Calculated properties

1. amorphous SiO₂ surface bearing 4.1 OH groups per nm², reaction O-H* + CoCp(CO)2 → O-Co(CO)2* + CpH (CoCp(CO)2 = dicarbonyl(cyclopentadienyl)cobalt) at a full inhibitor layer of bis(dimethylamino)dimethylsilane (bound by SiMe2(NMe2)2 + H* → SiC4H12N* + C2H7N; 2.1 per nm²), 1.45 nm² cell, gas at 10 Pa: transition-state theory on optB88-vdW//r2SCAN+rVV10 (remark: not checked against measurements; one patch of a glass that a learned potential made; the slab has a lower form; with estimated vibrations) decadic logarithm of the rate coefficient in s⁻¹ for reaction out of the adsorbed state at 250 °C -7.2
2. bare Cu(111) surface, reaction [C6H5N]H* + HfCp(OMe)3 → [C6H5N]Hf(C5H5)(OMe)2* + MeOH (HfCp(OMe)3 = (cyclopentadienyl)trimethoxohafnium) at a full inhibitor layer of aniline (bound by aniline → C6H6N* + ½ H2; 5.4 per nm²), less one molecule per cell,, 1.48 nm² cell: r2SCAN+rVV10 (remark: not checked against measurements) TS energy relative to separated reactants 2.02 eV, Ea from the adsorbed state 2.65 eV, energy change of reaction from isolated reactants to adsorbed products 1.76 eV, energy of the separated products relative to the separated reactants 2.52 eV
3. amorphous HfO2 with 6.7 OH per nm², reaction [C2H5S2]* + HfCl4 → Cl* + [C2H5S2]HfCl3 at a full inhibitor layer of 1,2-ethanedithiol (bound by ethanedithiol + OH* → C2H5S2* + H2O; 3.3 per nm²), 1.19 nm² cell: HSE06-D3(BJ)//r2SCAN+rVV10 (remark: not checked against measurements; one patch of a glass that a learned potential made) energy change of reaction from isolated reactants to adsorbed products -1.44 eV
4. bare W(110), tetrakis(dimethylamido)hafnium adsorbed on a full inhibitor layer of imidazole (bound by imidazole → C3H3N2* + ½ H2; 6.1 per nm²), less one molecule per cell,, 1.48 nm² cell, gas at 10 Pa: transition-state theory on rev-vdW-DF2//r2SCAN+rVV10 (remark: not checked against measurements; the inhibitors move aside, over an unknown barrier; with estimated vibrations) log10 of the equilibrium site occupancy (fraction of sites) by the intact molecule at 250 °C, neglecting reactions -6.3
5. bare Ru(0001) surface, tris(tert-butoxy)(hydroxy)silane adsorbed on a full inhibitor layer of butanethiol (bound by BuSH → C4H9S* + ½ H2; 5.7 per nm²), less one molecule per cell,, 1.57 nm² cell: r2SCAN+rVV10 (remark: not checked against measurements) ΔE_ads for the molecularly adsorbed state (negative = stable) -0.73 eV
6. wurtzite CoO(0001) with 5.7 bridging OH per nm² (a model of cobalt's native oxide), tetrakis(dimethylamido)hafnium adsorbed on a full inhibitor layer of bis(dimethylamino)dimethylsilane (bound by SiMe2(NMe2)2 + H* → SiC4H12N* + C2H7N; 2.8 per nm²), less one molecule per cell,, 1.40 nm² cell: transition-state theory on r2SCAN+rVV10 (remark: not checked against measurements; with estimated vibrations) Arrhenius activation energy Ea,des for desorption of the intact molecule, T = 250 °C 0.71 eV, log10 of the pre-exponential factor for molecular desorption in s⁻¹ at 250 °C 19.1, log10 of the rate constant for non-dissociative desorption in s⁻¹ at 150 °C 10.7, log10 of the rate constant for non-dissociative desorption in s⁻¹ at 250 °C 12.3
7. clean distorted cubic-phase TaN(100), reaction Ru(dmbd)(CO)3 → C9H9O3Ru* + H* (by C-H scission, with the H going to the surface's N; Ru(dmbd)(CO)3 = tricarbonyl(2,3-dimethylbutadiene)ruthenium), 1.54 nm² cell: r2SCAN+rVV10 (remark: not checked against measurements; a structure isn't fully relaxed; the ideal slab's distortion is peculiar to this cell) energy change of reaction from isolated reactants to adsorbed products -2.49 eV
8. amorphous MoO3 with 4.1 OH per nm² (a model of molybdenum's native oxide), reaction Ru(EtCp)2 → C14H17Ru* + H* (by C-H scission, and then H2O leaves to the gas; Ru(EtCp)2 = bis(ethylcyclopentadienyl)ruthenium) at a full inhibitor layer of 3-hexyne (bound by hexyne + H* → C6H11*; 2.7 per nm²), less one molecule per cell,, 1.46 nm² cell: r2SCAN+rVV10 (remark: not checked against measurements; from a constrained structure, not a true saddle; one patch of a glass that a learned potential made) TS energy relative to separated reactants 0.44 eV, Ea from the adsorbed state 1.24 eV, transition-state destabilization by the inhibitor (positive if raised), inhibited minus uninhibited surface at their respective best sites 0.38 eV
9. bare Mo(110) surface, reaction MoO2Cl2 → MoO2Cl* + Cl* at a full inhibitor layer of benzoic acid (bound by PhCOOH → C7H5O2* + ½ H2; 2.0 per nm²), less one molecule per cell,, 1.54 nm² cell: r2SCAN+rVV10 (remark: not checked against measurements) energy change of reaction from isolated reactants to adsorbed products -5.65 eV
10. TiN(111) fully covered by F atoms sitting where the next N layer would be, reaction F* + Hf(NEtMe)4 → NEtMe* + HfF(NEtMe)3 (Hf(NEtMe)4 = tetrakis(ethylmethylamido)hafnium), 0.93 nm² cell, gas at 10 Pa: transition-state theory on rev-vdW-DF2//r2SCAN+rVV10 (remark: this method missed its lab check on sticking probabilities; a higher saddle may lie on the way; a structure isn't fully relaxed; crowded by its periodic images) log10 of net reaction events per site per second at 150 °C, disregarding competing reactions -22.7, log10 of net reaction events per site per second at 250 °C, disregarding competing reactions -19.5, log10 of net reaction events per site per second at 350 °C, disregarding competing reactions -17.3, log10 of net reaction events per site per second at 450 °C, disregarding competing reactions -15.6
11. OH-terminated wurtzite ZnO(0001) with a bridging hydroxyl density of 5.6 nm⁻², reaction O-[C3H9Si]* + MoO2Cl2 → O-MoOCl2(O[C3H9Si])* at a full inhibitor layer of (dimethylamino)trimethylsilane (bound by SiMe3(NMe2) + H* → SiC3H9* + C2H7N; 2.8 per nm²), 1.44 nm² cell, gas at 10 Pa: transition-state theory on rev-vdW-DF2//r2SCAN+rVV10 (remark: not checked against measurements; from a constrained structure, not a true saddle; other bonds change too; the polar slab has an unscreened field; the top may be a constrained point on the way into the layer; with estimated vibrations) log10 of net reaction events per site per second at 250 °C, disregarding competing reactions -12.3, log10 of net reaction events per site per second at 400 °C, disregarding competing reactions -9.9, log10 of net reaction events per site per second at 550 °C, disregarding competing reactions -8.4
12. amorphous Al₂O₃ surface bearing 7.2 OH groups per nm², reaction MoCl5 → MoCl4* + Cl* at a full inhibitor layer of pinacolborane (bound by HBpin + H* → BC6H12O2* + H2; 2.7 per nm²), less one molecule per cell,, 1.11 nm² cell, gas at 10 Pa: transition-state theory on rev-vdW-DF2//r2SCAN+rVV10 (remark: not checked against measurements; from a constrained structure, not a true saddle; one patch of a glass that a learned potential made; the slab has a lower form; with estimated vibrations) decadic logarithm of the rate coefficient in s⁻¹ for reaction out of the adsorbed state at 400 °C 7.0